Calculated properties

r2SCAN+U with independent particles and HSE06's gap run on YCr(BO3)2 (R-3), gap: HSE06, wavelength: 589, thickness: 500 finished: difference in optical absorption threshold between polarizations = 0.04 eV, linear absorption coefficient at a wavelength of 589 nm = 0.00 per μm, theoretical maximum solar cell efficiency for a film 500 nm thick = 0.0 %, ion-clamped dielectric constant within the independent-particle approximation (IPA) = 3.38, Abbe no. = 47.4
r2SCAN with independent particles and HSE06's gap run on Ca(SeCN)2 (C2/c), gap: HSE06, wavelength: 589, thickness: 500 finished: difference in optical absorption threshold between polarizations = 0.17 eV, linear absorption coefficient at a wavelength of 589 nm = 0.00 per μm, theoretical maximum solar cell efficiency for a film 500 nm thick = 0.0 %, ion-clamped dielectric constant within the independent-particle approximation (IPA) = 4.11, Abbe no. = 19.1
r2SCAN with independent particles and HSE06's gap run on SrCaGe (Pnma), gap: HSE06, wavelength: 589, thickness: 500 finished: difference in optical absorption threshold between polarizations = 0.74 eV, linear absorption coefficient at a wavelength of 589 nm = 50.19 per μm, theoretical maximum solar cell efficiency for a film 500 nm thick = 26.9 %, ion-clamped dielectric constant within the independent-particle approximation (IPA) = 12.52
r2SCAN with independent particles and HSE06's gap run on magnesium aluminium oxide spinel (Fd-3m), gap: HSE06, wavelength: 589, thickness: 500 finished: difference in optical absorption threshold between polarizations = 0.00 eV, linear absorption coefficient at a wavelength of 589 nm = 0.00 per μm, theoretical maximum solar cell efficiency for a film 500 nm thick = 0.0 %, ion-clamped dielectric constant within the independent-particle approximation (IPA) = 2.78, Abbe no. = 79.2 [lab value: electronic permittivity 3 (square of refractive index)]
r2SCAN with independent particles and HSE06's gap run on Mg2Si2As3P (C2), gap: HSE06, wavelength: 589, thickness: 500 finished: difference in optical absorption threshold between polarizations = 0.23 eV, linear absorption coefficient at a wavelength of 589 nm = 0.01 per μm, theoretical maximum solar cell efficiency for a film 500 nm thick = 6.8 %, ion-clamped dielectric constant within the independent-particle approximation (IPA) = 8.37
r2SCAN with independent particles and HSE06's gap run on Hf2(CN2)N2 (P-3m1), gap: HSE06, wavelength: 589, thickness: 500 finished: difference in optical absorption threshold between polarizations = 0.46 eV, linear absorption coefficient at a wavelength of 589 nm = 0.00 per μm, theoretical maximum solar cell efficiency for a film 500 nm thick = 0.0 %, ion-clamped dielectric constant within the independent-particle approximation (IPA) = 5.72, Abbe no. = 23.6